Task: estimate the r2SCAN+rVV10 result for the etch step (*O)3Si(CH3) + OH(g) → (*O)3Si(CH2•) + H2O(g) (OH• taking H) on α-cristobalite SiO2(101) surface with 4.9 single silanols/nm² (1.63 nm² surface cell).
Answer: computed initial thin-slab band gap including surface states 6.63 eV, computed electronic band gap of the thin slab in the transition structure, with surface states included 2.37 eV and computed thin-slab band gap including surface states after the reaction step and removal of any gaseous product 3.23 eV

Task: estimate the PBEsol + non-self-consistent spin-orbit coupling on rescaled r2SCAN geometries result for a freestanding [10-10]-oriented nanowire, 0.82 nm in diameter, of TaSi2 (P6_222) (30 atoms per unit cell, composition Ta10Si20).
Answer: electronic density of states at the Fermi energy, N(EF) 0.592 states/(eV atom)

Q: What does DD-RSH-CAM give for a substitutional antimony impurity at the arsenic site (Sb_As) in monoclinic As2Se3 (4e site, 3-fold Se coordination, ⟨d⟩ = 2.43 Å)?
A: The single stable charge state of the dopant is 0.00 e.

Task: estimate the LAK on r2SCAN geometries result for an O atom (bonded to 1 Ga and 2 Zn; 3.31 Å from the defect) at interstitial H (charge +1; as a hydroxyl; nearest metals Ga at 2.3 Å, Zn at 2.4 Å, Zn at 2.4 Å, Ga at 2.7 Å and Zn at 2.7 Å) in amorphous oxide with a metal composition of In:Ga:Zn = 1:3:2 (remark: such values missed their lab check; a learned potential made the glass).
Answer: ¹⁷O quadrupole coupling C_Q (eQV_zz/h) 3.89 MHz

Task: estimate the HSE06-D3(BJ) on r2SCAN+rVV10 geometries result for a bilayer of GaSe-type Ga2SSe (S-Ga-Ga-Se from the bottom) on GaSe in AbbA BaaB stacking (stacking listed bottom to top, anions in uppercase, layers strained to a common in-plane lattice constant) (remark: not checked against measurements).
Answer: ΔV (top vacuum − bottom vacuum) 202.8 mV

Q: What does DD-PBE0 on HSE06 geometries give for the germanium-hafnium pair (Ge_Al–Hf_Al) in alpha-Al2O3 (R-3c) (charge +1, spin 1/2, about C3 symmetry, nucleus: Ge with 3 O at 1.83 Å, part of the defect and with the most spin) (remark: this charge is never the stable one; the isotropic part lacks core polarization)?
A: The isotropic hyperfine coupling A_iso of the ⁷³Ge nucleus is -1111 MHz and the uniaxial part (A∥ − A_iso)/2 of the Ge-73 hyperfine tensor is -13.8 MHz.

Q: What does r2SCAN+rVV10 give for m-Hf0.5Zr0.5O2 (space group P21/c) with substitutional Gd at 12.5% and Si at 6.25% of cation sites plus charge-compensating vacancies at 3.12% of O sites (fully relaxed Hf13Zr13Gd4Si2O62 supercell, one special quasi-random structure)?
A: The average Z*_Born(Gd) is 3.96 e, the average Z*_Born(Hf) is 5.10 e, the average Z*_Born(Zr) is 5.17 e, the average Z*_Born(Si) is 3.92 e and the average Z*_Born(O) is -2.53 e.

Q: What does DLPNO-CCSD(T)/CBS//B3LYP-D4 plus ωB97M-V/SMD solvation give for the reaction Si(OH)3-SiH2F + F⁻ (Si-Si cleavage, aqueous, Si cluster model) (associative pathway, 3 additional explicit waters, etchant concentration 1 mol/L) (remark: this method missed its lab check)?
A: The overall free-energy barrier ΔG‡ (25 °C, largest climb from the reactants or any earlier minimum) is 52.1 kJ mol⁻¹ and the log10 of the Eyring rate constant per bond (s⁻¹) at 25 °C and 1 M etchant is 3.7.

Task: estimate the r2SCAN+rVV10 result for HfS2 (P-3m1) (1T polytype, in shear on (0001) along [2-1-10], other stresses relaxed) (remark: the indices depend on the axes' setting, which may be turned 180° about c from the usual one).
Answer: change in volume when sheared to 1.4% strain 0.0 %, change in volume when sheared to 3.5% strain 0.3 %, change in volume when sheared to 5.2% strain 0.5 %, change in volume when sheared to 6.1% strain 0.7 %, change in volume when sheared to 7% strain 0.9 % and change in volume when sheared to 8.4% strain 1.3 %

Task: estimate the ωB97M-V/SMD//B3LYP-D4 result for the second transition-state structure for breaking the Si-O bond between Si(OH)F2 and OSiH3 in a SiO2 cluster model through acid hydrolysis by H3O⁺ in aqueous solution (no further explicit waters, etchant at 1 mol/L, associative path; at this point: Si-O breaks and H transfer).
Answer: WBI(Si–O_leaving) 0.11, charge of the central Si in Knizia's intrinsic atomic orbital scheme 2.11 e and IAO atomic charge on the departing O atom -0.88 e

Q: What does GGA-PBEsol give for polar o-HfO2 co-doped on the cation sublattice with Y (3.12%) and P (3.12%) (zero stress, one Hf30YPO64 SQS supercell, coherent switching path through the t-phase) (remark: not checked against measurements)?
A: The total energy change on polarization reversal with the dopant configuration frozen is 0.6 meV per formula unit and the half of the polarisation reversal 2P_s along the c-axis is 47.3 μC/cm2.

Q: What does PBEsol on r2SCAN+rVV10 geometries give for a shorted capacitor of polar (Pca21) Hf0.5Zr0.5O2 (001) between Mo(110) electrodes (8 cation planes thick, ordered alloy, bcc Mo strained to fit the film, abrupt single-domain model, polarization counted from cubic fluorite, with 1/2 O removed and 1/2 N added for each outermost cation at its top interface, polarized toward the top interface) (remark: not checked against measurements)?
A: The out-of-plane electric field Ez inside the film (negative if antiparallel to P) is -0.6 MV/cm.

Q: What does r2SCAN+rVV10 give for a single Al adatom at a B step (with a triangular microfacet), with Ge in every second site of its edge, of Al(111) (remark: the adatom is metastable, as it's lower once it enters or rearranges the surface; the added element's arrangement is assumed)?
A: The energy at the lower step edge relative to the terrace is -0.600 eV.

Q: What does HSE give for a substitutional tantalum impurity at the germanium site (Ta_Ge) in orthorhombic GeSe (remark: spin-orbit coupling matters here, and is left out; less sure for a partly filled d or f shell)?
A: The (-1/0) level's depth below the conduction band minimum is 0.30 eV.

Q: What does r2SCAN ΔSCF on r2SCAN+rVV10 geometries give for a surface Ta atom (bonded to 2 H and 10 Ta, and to 2 C of the adsorbate; 0.2 Å above the adsorbate-free surface's top heavy atom) beside reacted MgCp2 (split into C10H8Mg (on Ta) and 2 × H (on Ta)) on clean (110) surface of tantalum (adsorbate coverage of 0.81 per nm²) (remark: its lab check passed, but had no case like this; other products may be lower)?
A: The Ta 4f7/2 binding energy (referenced to the Fermi level, calibrated to one measured line) is 22.39 eV, the Ta 4f7/2 BE shift from the substrate signal is 0.83 eV, the initial-state contribution to the Ta 4f7/2 core-level shift relative to the substrate peak is 0.83 eV and the ΔBE_final(Ta 4f7/2) vs. substrate peak is 0.00 eV.

Task: estimate the r2SCAN+rVV10 result for the Re(0001)/w-Ga0.67Sc0.33N(0001)/Re(0001) junction in short circuit (t = 8 cation layers, cation-ordered alloy (minority species in zigzag chains), Re (hcp) strained to lattice-match the film, monodomain state) (remark: not checked against measurements).
Answer: lowest eigenvalue of the in-plane strain tensor of the electrode matched to the film (tension positive) 3.9 % and upper principal value of the electrode's lattice-mismatch strain when fitted to the film (positive if stretched) 3.9 %